Simulation summary

Q: What does r²SCAN with semicore states give for an O atom (bonded to 1 In and 3 Zn at 1.93 to 2.14 Å) in amorphous In-Ga-Zn oxide (In:Ga:Zn = 2:1:3) (defect-free, quenched sample 5) (remark: such values missed their lab check; a learned potential made the glass)?
A: The quadrupole coupling C_Q of ¹⁷O is -1.53 MHz.